Computed values

platinum diarsenide, slab cut parallel to the (001) plane, approximately 11 Å thick, with Bi on the outermost As sites | GGA-PBEsol | nearest-neighbor distance averaged over all atoms 2.529 Å | vertical distance between the top and bottom atoms 9.522 Å | first-neighbor distance from a substitutional site to the film's host atoms 2.745 Å
InGa4 [P4/nbm], (100) surface, 8.6 Å film | GGA-PBEsol | nearest-neighbor distance averaged over all atoms 2.691 Å | film thickness (nucleus to nucleus) 6.942 Å | minimum nearest-neighbour distance 2.656 Å
CrTaC2 [#166], (10-10) surface, 4.4 Å thick | GGA-PBEsol | nearest-neighbor distance averaged over all atoms 1.973 Å | film thickness (nucleus to nucleus) 3.891 Å | minimum nearest-neighbour distance 1.848 Å
gallium monosulfide [#166], ultrathin sheet, 3-layer-thick film | r²SCAN+D3(BJ) | nearest-neighbor distance averaged over all atoms 2.329 Å | vertical distance between the top and bottom atoms 20.09 Å | avg. interlayer spacing 7.759 Å
magnesium monoxide, (001) surface, 10.5 Å thick | r²SCAN | nearest-neighbor distance averaged over all atoms 2.090 Å | film thickness (nucleus to nucleus) 8.434 Å | minimum nearest-neighbour distance 2.079 Å
bcc elemental iron [#229], (001) surface, 12.6 Å thick | GGA-PBEsol | nearest-neighbor distance averaged over all atoms 2.404 Å | film thickness (nucleus to nucleus) 11.12 Å | minimum nearest-neighbour distance 2.398 Å
PdNi [R-3m], (10-10) surface, 3.8 Å film | GGA-PBEsol | nearest-neighbor distance averaged over all atoms 2.451 Å | film thickness (nucleus to nucleus) 2.779 Å | minimum nearest-neighbour distance 2.333 Å
gallium bismide [#129], (001) surface, 4.7 Å thick | GGA-PBEsol | nearest-neighbor distance averaged over all atoms 2.907 Å | film thickness (nucleus to nucleus) 3.457 Å | minimum nearest-neighbour distance 2.907 Å
BAlAsSb [#156], (11-20) surface, 7.5 Å thick | GGA-PBEsol | nearest-neighbor distance averaged over all atoms 2.245 Å | film thickness (nucleus to nucleus) 7.033 Å | minimum nearest-neighbour distance 2.052 Å
InGaAlAs3 [#156], (11-20) surface, 6.3 Å thick | GGA-PBE | nearest-neighbor distance averaged over all atoms 2.507 Å | film thickness (nucleus to nucleus) 4.914 Å | minimum nearest-neighbour distance 2.455 Å
SbAsO4 [P21/m], sheet, 1 layer | r²SCAN+D3(BJ) | nearest-neighbor distance averaged over all atoms 1.745 Å | vertical distance between the top and bottom atoms 3.303 Å | lattice parameter along the a axis 4.787 Å | b-axis length 6.971 Å
hcp elemental cadmium [#194], (0001) surface, 13.2 Å thick | GGA-PBE | nearest-neighbor distance averaged over all atoms 3.020 Å | film thickness (nucleus to nucleus) 11.21 Å | minimum nearest-neighbour distance 3.020 Å
InGa2PAs2 [Imm2], (100) surface, 6.1 Å film | r²SCAN | nearest-neighbor distance averaged over all atoms 2.413 Å | film thickness (nucleus to nucleus) 4.513 Å | minimum nearest-neighbour distance 2.314 Å
MgSn2O3 [#11], (010) surface, 4.0 Å thick | GGA-PBE | nearest-neighbor distance averaged over all atoms 2.084 Å | film thickness (nucleus to nucleus) 2.378 Å | minimum nearest-neighbour distance 2.037 Å
Al2B3P5 [Cm], (010) surface, 5.1 Å film | GGA-PBEsol | nearest-neighbor distance averaged over all atoms 2.012 Å | film thickness (nucleus to nucleus) 4.372 Å | minimum nearest-neighbour distance 1.897 Å
NaAg4Br5 [#12], (100) surface, 6.0 Å thick | GGA-PBE | nearest-neighbor distance averaged over all atoms 2.653 Å | film thickness (nucleus to nucleus) 4.217 Å | minimum nearest-neighbour distance 2.615 Å
ZnTiSb2 [#160], ultrathin sheet, 1 ML | PBE+D3(BJ) | nearest-neighbor distance averaged over all atoms 2.647 Å | vertical distance between the top and bottom atoms 3.787 Å | lattice parameter along the a axis 4.094 Å
BiSbSe2Te [#160], ultrathin sheet, 2-layer-thick film | PBE+D3(BJ) | nearest-neighbor distance averaged over all atoms 2.903 Å | vertical distance between the top and bottom atoms 16.86 Å | avg. interlayer spacing 9.635 Å
ordered HgS0.5Te0.5 [#160], (11-20) surface, 4.4 Å thick | GGA-PBEsol | nearest-neighbor distance averaged over all atoms 2.549 Å | film thickness (nucleus to nucleus) 3.025 Å | minimum nearest-neighbour distance 2.471 Å
HfPtSSe3 [#6], ultrathin sheet, 2-layer-thick film | PBE+D3(BJ) | nearest-neighbor distance averaged over all atoms 2.501 Å | vertical distance between the top and bottom atoms 9.093 Å | avg. interlayer spacing 5.803 Å
Ti3CN2 [#65], (010) surface, 12.7 Å thick | r²SCAN | nearest-neighbor distance averaged over all atoms 2.081 Å | film thickness (nucleus to nucleus) 10.81 Å | minimum nearest-neighbour distance 2.004 Å
chalcostibite-type copper antimony diselenide, (010) surface, 8.1 Å thick | GGA-PBE | nearest-neighbor distance averaged over all atoms 2.437 Å | film thickness (nucleus to nucleus) 6.800 Å | minimum nearest-neighbour distance 2.373 Å
MgInAlO4 [#160], (11-20) surface, 8.2 Å thick | GGA-PBEsol | nearest-neighbor distance averaged over all atoms 1.914 Å | film thickness (nucleus to nucleus) 6.856 Å | minimum nearest-neighbour distance 1.775 Å
GeBi2Se4 [#160], ultrathin sheet, 2-layer-thick film | r²SCAN+rVV10 | nearest-neighbor distance averaged over all atoms 2.815 Å | vertical distance between the top and bottom atoms 24.08 Å | avg. interlayer spacing 13.46 Å